Calculated properties

We ran r2SCAN+rVV10 on NiPdTe4 [P2/m] and found that its interband ε2 (0.5 eV) is 91, its interband ε2 (0.75 eV) is 61, its interband ε2 (1 eV) is 44, its interband ε2 (1.25 eV) is 40, its interband ε2 (1.5 eV) is 36 and its interband ε2 (2 eV) is 20.